SrV4O10 [P-1] / r²SCAN+rVV10 / density: 3.97 g/cm³ / energy above competing phases: -2 meV/atom / cohesive energy: 6.14 eV/atom
AuPtLa [Pmma, No. 51] / r²SCAN+rVV10 / formation energy: -0.99 eV/atom
Ba7Cu24MgO32 [Fmm2] / DFT-HSE06 / density: 5.32 g/cm³ / energy above competing phases: 37 meV/atom
ZrSc<sub>4</sub>O [C2/c, No. 15], (110) facet / DFT-r2SCAN / adsorption energy of whole H2 in r2SCAN: -0.14 eV
Bi<sub>3</sub>Ge<sub>6</sub>WO<sub>18</sub> [P1, No. 1] / DFT-r2SCAN / volume: 15.6 Å³/atom
Ba4AlSi3 [Pmm2], (001) surface / DFT-r2SCAN (remark: on the second side of (001), N next to Ba, H to Ba and Si) / barrier to splitting adsorbed NH3 in r2SCAN: 0.71 eV / barrier to splitting gaseous NH3 in r2SCAN: 0.20 eV / energy of NH3's fragments side by side in r2SCAN: -0.82 eV / transition-state energy for splitting NH3 in r2SCAN: 0.199 eV
MnGe<sub>2</sub> [I4/mcm, No. 140], dilute Ni solute / DFT-r2SCAN / heat of solution of Ni: -0.64 eV / heat of solution of Ni at saturation: 0.05 eV / change of volume by one atom of Ni: 2.1 Å³
WBa<sub>2</sub>O<sub>5</sub> [Pnma, No. 62] / DFT-r2SCAN / elongation of the equilibrium shape: 1.476 / flatness of the equilibrium shape: 1.11 / share of the equilibrium shape on its main form of face: 42 % / mean surface energy of the equilibrium shape: 0.58 J/m² / formation energy of a 5 nm particle: -2.875 eV per atom / sphericity of the equilibrium shape: 0.89
CuAsTe [Pnma, No. 62] / r²SCAN+rVV10 / surface energy of the lowest termination of the easiest face: 0.44 J/m² / work function of the lowest termination of the easiest face: 4.30 eV
LaGeSi [I4<sub>1</sub>md, No. 109] / DFT-r2SCAN / volume: 22.9 Å³/atom
TiV2C2 [Immm] / DFT-PBEsol / formation energy: -0.70 eV/atom
Ni<sub>2</sub>K<sub>2</sub>TeO<sub>6</sub> [C2/m, No. 12], neutral missing O atom (v<sub>O</sub>), O-rich / r²SCAN+U / formation energy: 3.80 eV
NdCu9Sn4 [I4/mcm], (001) surface / DFT-r2SCAN / adsorption energy of F by r2SCAN: -1.58 eV
titanium nitride / DFT-r2SCAN / formation energy: -1.95 eV/atom [measured: formation enthalpy = -337.86 kJ/mol (298 K)]
gallium arsenide / DFT-r2SCAN / formation energy: -0.45 eV/atom [measured: formation enthalpy = -0.369 eV/atom (298 K)]
TiZr<sub>8</sub>Y<sub>7</sub>N<sub>16</sub> [P-1, No. 2] / DFT-r2SCAN / formation energy: -1.94 eV/atom